compound, symmetry, method, ρ_calc [g/cc], energy above the convex hull of competing phases [meV per atom], cohesive energy Ec [eV atom⁻¹]
NaCuO, I4/mmm, r2SCAN meta-GGA, 3.81, -50, 3.71